compound  system  method  remark  thermochemical threshold energy at 0 K [eV]
gas-phase dissociative ionization e⁻ + SnMeF → SnMe + F⁺ + 2 e⁻  -  B2GP-PLYP-D3(BJ)//ωB97X-D3(BJ)  not checked against measurements  22.43
the gas-phase dissociative ionization e⁻ + WSF3 → WF3⁺ + S + 2 e⁻  -  CCSD(T)//ωB97X-D3(BJ)  not checked against measurements; some of this molecule's thresholds have a large triples correction; a ground state's spin is unsure  13.42
the gas-phase dissociative electron attachment e⁻ + ZnMe(Me-amd) → Zn(Me-amd)⁻ (rearranged) + CH3  Me-amd: N,N'-dimethylacetamidinato  B2GP-PLYP-D3(BJ)//ωB97X-D3(BJ)  not checked against measurements  1.75
gas-phase dissociative electron attachment e⁻ + GeMe3F → GeMe2F + CH3⁻  -  ωB97M-V//ωB97X-D3(BJ)  not checked against measurements  3.41
the gas-phase dissociative electron attachment e⁻ + YH2(OH) → YH(OH) + H⁻  -  B2GP-PLYP-D3(BJ)//ωB97X-D3(BJ)  not checked against measurements  2.40
gas-phase ion-pair formation e⁻ + Te(tBu)2 → Te(tBu)⁻ + tBu⁺ + e⁻  -  PBE0-D3(BJ)//ωB97X-D3(BJ)  not checked against measurements  6.83
the gas-phase dissociative electron attachment e⁻ + WCl4 → WCl3⁻ + Cl  -  ωB97M-V//ωB97X-D3(BJ)  not checked against measurements  1.96
Br⁻ production by DEA to gas-phase RhBr₂ with RhBr as the neutral fragment  -  PBE0-D3(BJ)//ωB97X-D3(BJ)  not checked against measurements  -0.59
gas-phase electron–SnBr₄ collision process yielding the SnBr₃⁺ fragment ion, a neutral Br atom and 2 free electrons  -  CCSD(T)//ωB97X-D3(BJ)  not checked against measurements  11.19
gas-phase dissociative electron attachment e⁻ + Ga(OiPr) → Ga⁻ + OiPr  -  ωB97M-V//ωB97X-D3(BJ)  not checked against measurements; an atom's spin-orbit lowering may be too small  3.92
electron-induced loss of a singly charged chlorine cation from gas-phase Si(GeH₃)Cl₃ leaving neutral Si(GeH₃)Cl₂ and 2 free electrons  -  r²SCAN-D4//ωB97X-D3(BJ)  not checked against measurements  17.51
F⁻ production by DEA to gas-phase C₂F₅COF with CF₃CF₂CO as the neutral fragment  parent molecule: pentafluoropropionyl fluoride  PBE0-D3(BJ)//ωB97X-D3(BJ)  not checked against measurements  1.77